[DFT-r2SCAN] YC6 (space group Pm-3m): avg. NN distance rNN = 1.536 Å, unit-cell parameter a = 4.058 Å